Simulation summary

According to r²SCAN, CeNCl (P4/nmm) has an average volume per atom of 18.2 Å³ per atom.
According to r²SCAN+rVV10, cubic perovskite RbSnBr3 (Pm-3m) has an E$_{form}$ of -1.28 eV/atom.
According to r²SCAN+U, Ti$_2$VO$_5$ (titanium vanadium oxide) (C2/c) has a density of 4.40 g/cm3 and an energy above the lowest-energy combination of other phases of 11 meV per atom.
At the r²SCAN+U+rVV10 level, RbTiCl$_3$ (rubidium titanium chloride) (Cmcm) shows an E$_{form}$ of -2.07 eV/atom. In the lab, RbTiCl3 (phase not stated) shows a formation enthalpy of -246.6 kcal/mol, or -2.139 eV/atom.
According to r²SCAN, Sr$_2$Rh$_3$CuP$_4$ (strontium rhodium copper phosphide) (P$\bar{4}$m2) has a density of 6.07 g/cm3, an energy above the lowest-energy combination of other phases of 80 meV per atom, a cohesive energy per atom of 4.66 eV/atom and a density of states at the Fermi level of 0.60 per eV per atom.
At the r²SCAN+rVV10 level, BeHF (Cmc2$_1$) shows an average volume per atom of 8.7 Å³ per atom.
At the r²SCAN+U level, Cs3Co4O8 (P-4) shows a density of 4.47 g/cm3 and an energy above the lowest-energy combination of other phases of 48 meV per atom.
At the G0W0 with the Bethe-Salpeter equation (from r²SCAN) level, rubidium silanide (P2$_1$/m) shows a lowest zero-momentum exciton energy E$_X$ (G0W0/BSE) of 3.63 eV and a theoretical exciton binding energy E$_b$ accounted for in the optical band gap of 0.65 eV.
At the r²SCAN level, LiNb$_2$O$_4$ (lithium niobium oxide) (Pnnm) shows a theoretical energy band gap of 0.00 eV.
According to r²SCAN, PuMo$_2$O$_7$ (plutonium molybdenum oxide) (Cmc2$_1$) (remark: the magnetic order is undecided) has a maximum magnetic moment on an individual atom of 4.19 μ_B, a saturation magnetic polarisation J$_s$ of 0.45 T, a magnitude of the spin polarisation P at the Fermi energy of 49 % and an energy of the lowest non-ferromagnetic order relative to the ferromagnetic state of 0.0 meV per magnetic atom.
At the GGA-PBE level, RbMoF$_3$ (rubidium molybdenum fluoride) (I4/mmm) shows an average volume per atom of 19.2 Å³ per atom.
According to HSE, Sm4Ni3WO12 (P-1) has a density of 8.05 g/cm3 and an energy above the lowest-energy combination of other phases of 30 meV per atom.